Simulation summary

Si3Ge (P-4m2) with As on 12.5% of the Ge sites (1.5×10²¹ cm⁻³), ordered alloy, periodic array of neutral dopants, at the undoped r2SCAN lattice, no spin-orbit coupling by r²SCAN (remark: not checked against measurements) -> calculated band gap of the undoped host 0.553 eV
Ga-doped 3C-SiC (F-43m) with 3.7% of the C sites substituted (1.8×10²¹ cm⁻³), regularly spaced neutral dopants, constrained to the pristine r2SCAN cell, no SO coupling by HSE06 on r2SCAN geometries (remark: not checked against measurements) -> calculated band gap of the undoped host 2.224 eV
InGaZnO4 (R3m) with Y on 6.25% of the Ga sites (7.7×10²⁰ cm⁻³), crystal with Ga and Zn in separate layers, periodic array of neutral dopants, at the undoped r2SCAN lattice, no spin-orbit coupling by TASK on r2SCAN geometries (remark: not checked against measurements) -> calculated band gap of the undoped host 2.672 eV, calculated gap between the doped cell's filled and empty bands (at the sampled k-points) 2.741 eV
germanium-doped silicon (Fd-3m) with a substitutional dopant concentration of 7.7×10²⁰ cm⁻³ (1.56 at.%), regularly spaced neutral dopants, constrained to the pristine r2SCAN cell, no SO coupling by TASK on r2SCAN geometries (remark: not checked against measurements) -> calculated band gap of the undoped host 1.024 eV, calculated gap between the doped cell's filled and empty bands (at the sampled k-points) 1.019 eV